chromium neptunium fluoride CrNpF6 [C2/m]
functional: r2SCAN+U
net spin moment: 0.00 μB per atom

K6EuI8 [Fm-3m]
functional: r2SCAN+rVV10
net spin moment: 0.47 μB per atom